{"formula": "Eu₃VO₆", "sg": "Cmc2₁", "xc": "r²SCAN", "V/N [Å³/atom]": 15}